Computed values

optB88-vdW run on cubic Zr3NbC4 (zirconium niobium carbide) (space group No. 221) (remark: doubtful: it includes the strain energy of another functional's geometry) finished: formation energy = -0.96 eV/atom
DFT (LDA) run on tetragonal CoNi intermetallic (space group No. 129) (remark: doubtful: it includes the strain energy of another functional's geometry) finished: formation energy = 0.01 eV/atom